Calculated properties

compound, case, functional, remark, onset of the O K-edge absorption (where the cross-section reaches 0.25 Mb) [eV], centroid of the O K-edge absorption (over 528 to 548 eV) [eV], peak energy of the O K-edge absorption (the only peak) [eV]
a-InGaZnO4, "O atom (of a hydroxyl; neighbours Zn at 1.94 Å (which has 4 O), In at 2.09 Å (5 O); H at 0.972 Å; 0.97 Å from the defect) at interstitial H (charge +1; as a hydroxyl; nearest metals In at 2.6 Å, Ga at 2.7 Å, Zn at 2.7 Å, Zn at 2.8 Å and Ga at 3.0 Å), broadened by 1 eV, energy scale aligned to the experimental peak of ZnO", r²SCAN with a full core hole, such values missed their lab check; a learned potential made the glass, 533.15, 539.51, 535.9